formula & space group & case & method & remark & result \\
\hline
pristine RuAl (110) facet & - & C atom (bonded to 2 H, C and Ga) of intact adsorbed GaEt3, coverage 1.00 per nm² & r²SCAN on r²SCAN+rVV10 geometries & partly dissociated, with a bond stretched by over 18%; at best metastable, as a reacted form is lower & Bader charge of C (ground state) -0.31 e; Bader charge of C (with the core hole, counting its charge) -1.17 e; adsorbate's gain of Bader electrons with the core hole (which overstates the charge transfer) 0.62 \\
gas-phase reaction RhH(CO)4 → RhH(CO)3 + CO & - & - & optB88-vdW//PBE0-D3(BJ) & not checked against measurements & reaction enthalpy at 298 K 84.3 kJ/mol \\
a-SiO2 with CH3 bonded to surface Si at 4.1 groups/nm² & - & C atom (in CH3; bonded to 3 H, and to Si of the surface) of reacted InMe3 (split into C2H6In (on O) and CH3 (on Si)), coverage 0.69 per nm² & r²SCAN ΔSCF on r²SCAN+rVV10 geometries & its lab check passed, but had no case like this; one small patch, and a learned potential made the glass; other products may be lower & core-level C 1s binding energy (from the vacuum level of the adsorbate-free surface, calibrated to one measured line) 289.72 eV \\
single Ru adatom on the W(110) surface alloy with 25 at.% Ga in the outermost layer & - & - & RPBE & the same calculation in r2SCAN+rVV10 missed its lab check on metal adatoms; the added element's arrangement is assumed & adsorption energy from the free atom (negative if bound) -5.642 eV \\
amorphous indium gallium oxide with an atomic In:Ga ratio of 3:1 & - & Ga atom (bonded to 4 O at 1.81 to 1.91 Å) (the higher in coupling of 2 such), defect-free, quenched sample 2 & LAK on r²SCAN geometries & such values missed their lab check; a learned potential made the glass & quadrupole coupling C_Q of ⁷¹Ga 20.2 MHz \\
bare Mo(110) versus amorphous SiO2 with 4.1 OH per nm² & - & initial uptake of dicarbonyl(methylcyclopentadienyl)(nitrosyl)molybdenum with no inhibitor, precursor at 10 Pa & transition-state theory on rev-vdW-DF2//r²SCAN+rVV10 (no better than guessing on published processes) & this method missed its lab check on sticking probabilities; first steps on ideal surfaces, not a film's selectivity; one patch of a glass that a learned potential made; the slab has a lower form; this approach missed its lab check on selectivity; uptake on Mo(110) may be too high & log10 of the uptake rate on Mo(110) over that on SiO2 (150 °C) 15.3; log10 of the uptake rate on Mo(110) over that on SiO2 (250 °C) 13.4; log10 of the uptake rate on Mo(110) over that on SiO2 (350 °C) 12.0 \\
β-Si3N4 & - & O interstitial (O_{i}), in the lowest form on its migration path & GGA-PBEsol & not checked against measurements & lowest principal value of the elastic dipole (positive if it expands the crystal) (charge 0) -1.2 eV; middle principal value of the elastic dipole (positive if it expands the crystal) (charge 0) 5.6 eV; highest principal value of the elastic dipole (positive if it expands the crystal) (charge 0) 7.3 eV \\
clean Si(100) surface in the p(2×2) buckled-dimer reconstruction & - & etch step (*Si)2(*SiCl)SiCl → (*Si)2SiCl2 + *Si (Cl moving from its neighbour; once the site has reacted with 1 Cl2), 1.18 nm² cell & r²SCAN+rVV10 & this method missed its lab check on barriers & activation barrier 1.83 eV \\
amorphous indium gallium oxide with an atomic In:Ga ratio of 1:1 & - & O atom (bonded to 2 In and 2 Ga; 2.71 Å from the defect) at interstitial H (charge +1; as a hydroxyl; nearest metals Ga at 2.5 Å, Ga at 2.6 Å, In at 2.7 Å, In at 3.0 Å and In at 3.0 Å) & LAK on r²SCAN geometries & such values missed their lab check; a learned potential made the glass; the sign means little, as η is near 1 & quadrupole coupling C_Q of ¹⁷O -2.80 MHz \\
Nb & Im-3m & free-standing 1.32 nm diameter [100] nanowire, 25 atoms per repeat, 300 K, current along the wire & PBEsol on rescaled r²SCAN geometries & not checked against measurements; functionals differ widely on its moments; the k-mesh may miscount a channel & ballistic conductance 31.5 G₀; ballistic conductance per cross-sectional area 1.81 ×10¹⁵ S/m²; ratio to the bulk's ballistic conductance per area 0.915; ratio to the bulk's conductivity (at the same constant relaxation time) 0.693 \\
gas-phase dissociation GeH2(SMe2)⁺ → GeH2⁺ (as loosely held pieces) + Me2S & - & - & ωB97M-V//ωB97X-D3(BJ) & not checked against measurements & dissociation energy at 0 K 2.43 eV \\
the reaction 2 Al(CH3CH(CH2)CH3)3(g) + NiCp(NO)(g) → NiAl(s) + AlCp(g) + 6 CH3C(CH2)CH3(g) + 3 H2(g) + NO(g) & - & - & optB88-vdW//rev-vdW-DF2 & this method missed its lab check, putting depositions too far uphill & electronic reaction energy 4.70 eV; reaction free energy with each gas at 1 bar (200 °C) -1.89 eV; reaction free energy with each gas at 1 bar (300 °C) -3.06 eV; reaction free energy with each gas at 1 bar (400 °C) -4.24 eV \\
amorphous In-Ga-Zn-O (In:Ga:Zn = 4:1:1) & - & O atom (bonded to 2 In, 1 Ga and 1 Zn; to 3 In and 1 Zn without the defect; 1.82 Å from the defect) at an O vacancy (charge +2; the missing O was bonded to 3 In and 1 Ga; nearest metals Ga at 2.1 Å, In at 2.5 Å, In at 2.5 Å, In at 2.6 Å and Zn at 2.8 Å) & r2SCAN meta-GGA & not checked against measurements; a learned potential made the glass; without the cell's charged background, about 0.2 eV higher per unit of positive charge; with the core hole its sign may differ & initial-state O 1s binding-energy shift (relative to its element's mean in the defect-free film) 0.43 eV; initial-state O 1s binding-energy shift (relative to the same atom without the defect) 0.53 eV \\
Cu on Ta's site in amorphous TaN & - & mean over sites & r2SCAN meta-GGA & a learned potential made the glass & Bader charge of Cu 0.45 e; Bader volume of Cu 11.5 Å³; magnetic moment of Cu 0.0 μB; distance from Cu to its nearest atom 1.96 Å \\
dissociation of adsorbed CHNH2 into adsorbed NH2 and CH on the Si-terminated (112) surface of tetragonal MoSi2 & - & - & RPBE//rev-vdW-DF2 & the surface itself rearranges & activation barrier from the adsorbed reactant 0.78 eV \\
reaction Ru(CH3NC(CH3)NCH2)(Me-amd)* → Ru(Me-amd)* + CH3NC(CH3)NCH2* on Ru(0001) & - & Me-amd: N,N'-dimethylacetamidinate & rev-vdW-DF2 & this method puts whole depositions too far uphill & reaction energy (each species adsorbed separately) 0.16 eV \\